## Nb3CoRu2Si3 (Amm2)
optB88-vdW results
remark: doubtful: it includes the strain energy of another functional's geometry
alloy formation enthalpy from the P-62m parent compounds NbRuSi and NbCoSi: 3.271 meV/atom